Calculations on a Br atom (bonded to Si; one of 2 alike) of intact adsorbed SiBr4 on pristine RuAl (110) facet (surface coverage 1.00 nm⁻²) with RPBE ΔSCF on r2SCAN+rVV10 geometries (remark: its lab check passed, but had no case like this; at best metastable, as a reacted form is lower; a charge-transfer final state, so the main line may lie higher) yield a core-level Br 3d5/2 binding energy (from the Fermi level, calibrated to one measured line) of 70.29 eV.
With r2SCAN+rVV10, we obtain for Ir_6 on NH-terminated TiN(111), NH filling every site of the next N layer (most stable isomer lying flat on the surface) (remark: a lower flat form between the capping groups may have been missed; an idealized termination) a shortest Ir-Ir distance within the cluster of 2.32 Å, a shortest distance to a surface H atom of 2.07 Å, a net Bader charge on the cluster of -0.69 e, a net Hirshfeld spin moment on the cluster of 1.8 μB and an adhesion energy against the free cluster frozen in this shape (positive if bound) of 2.95 eV.
With r2SCAN on r2SCAN+rVV10 geometries, we obtain for the reaction Ga-O + H2 → Ga-H + H-O of one molecule with one Ga-O bond in InGaZnO4 with an amorphous structure (at one 2.11 Å bond picked as typical, with the attacked Ga bonded to 5 O, and the leaving O to 1 Zn, 2 In and 1 Ga at angles of 98°, 110° and 139° to the bond) (remark: the same calculation in r2SCAN+rVV10 missed its lab check on reaction energies; a learned potential made the glass; other bonds change too; the search is unsure in glasses with a metal; reducing the cations instead may be far more favourable) a reaction energy (from the free gas and the empty glass, negative if favourable) of 1.16 eV.
Calculations on ZrCl4 adsorbate on Si–CH3-functionalized α-cristobalite SiO2(101) (Si–CH3: 4.9 nm⁻²) (molecular adsorption, coverage 0.61 nm⁻²) with r2SCAN+rVV10 yield a net Bader charge on the adsorbate of 0.00 e and a vacuum level shift on adsorption of 0.17 eV.